Computed values

Crystal, Symmetry, Case, experimental value, Method, Remark, Result
lenaite (FeAgS₂), -, "Pb dopant on an Ag site, site fraction 1/16", -, r2SCAN+rVV10, doubtful, total magnetization of the cell 0.499 Bohr magnetons; maximum local spin moment 3.456 Bohr magnetons
Ga2STe2, Imm2, -, -, GGA-PBEsol, -, formation enthalpy -0.4 eV/atom
Mo2GaC, R3m, -, "Mo2GaC (MAX phase, P63/mmc): band gap 0 eV (a metal, no gap)", HSE, -, theoretical bandgap 0.0 eV
Rh₃Ti₂, -, "slab model of the (001) surface, ca. 8 Å thick, outermost rhodium exchanged for iridium", -, HISS, -, theoretical bandgap 0.0 eV
Ba₃SiO₅, P4̄3m, "neutral O vacancy (10-fold site), 36-atom supercell", -, SOGGA11-X, -, theoretical widest DOS gap near the Fermi level E_F 4.108 eV; theoretical ε(lowest unoccupied) − ε(highest occupied) 1.663 eV
Al₃AuPt₂Zr₃, P31m, "neutral Au vacancy, 54-atom supercell", -, BLYP, -, average DOS within approximately ±0.4 eV of the Fermi level 0.600 states/eV per atom
CuCo₂Nb, Fm3̄m, "neutral Co antisite on the Nb site, 32-atom cell, chemical potentials of the pure elements", -, r2SCAN+rVV10, doubtful, E_form 0.5 eV
Ag2Au7Cu, Pm, -, -, r2SCAN+SOC, doubtful: it includes the strain energy of another functional's geometry, formation enthalpy 0.0 eV/atom